Computed values

Formula & Space group & Method & Remark & Result \\
\hline
CoI$_{2}$ & #123 & PBE+D3(BJ) & not the ground state & mean nearest-neighbour (NN) spacing 2.581 Å; cell length a 5.162 Å; average Co-site bond length (4 nearest neighbors) 2.581 Å \\
TiSiC$_{2}$ & #160 & DFT (PBEsol) & - & density 3.579 g cm⁻³; mean nearest-neighbour (NN) spacing 1.928 Å; cell length a 3.170 Å; lattice constant c 15.99 Å; average Ti-site bond length (4 nearest neighbors) 2.010 Å \\